{"formula": "Cu self-diffusion along the Σ11 (113)[1-10] symmetric tilt grain boundary in fcc Cu", "xc": "RPBE", "remark": "the same calculation in r2SCAN missed its lab check", "energy barrier for copper-vacancy migration parallel to [11̄0] [eV]": 0.23, "energy barrier for copper-vacancy migration parallel to [332̄] [eV]": 0.63, "diffusion barrier of the Cu self-interstitial along [11̄0] [eV]": 0.48, "diffusion barrier of the Cu self-interstitial along [332̄] [eV]": 0.48}